First-principles data

- pyrite IrO$_{2}$, (110) face, 5.2 Å film: DFT (PBE) (remark: doubtful: it includes the strain energy of another functional's geometry) surface energy γ 2.0 J/m^2
- GaAl3N3P (P3m1): PET-OMAD-S (machine-learned potential) polycrystalline shear modulus in the Voigt-Reuss-Hill approximation 72.28 GPa, E$_{VRH}$ 186.2 GPa, single-crystal elastic constant C11 233.0 GPa, single-crystal elastic constant C12 101.8 GPa, single-crystal elastic constant C13 89.76 GPa, single-crystal elastic constant C33 296.0 GPa